{"formula": "h-BN", "case": "Nb-for-B substitution", "xc": "HSE06", "d_min(Nb–N), q = -1 [angstrom]": 1.98, "Δr(Nb) from the lattice site, q = -1 [angstrom]": 1.34, "d_min(Nb–N), q = -2 [angstrom]": 2.03, "Δr(Nb) from the lattice site, q = -2 [angstrom]": 1.42}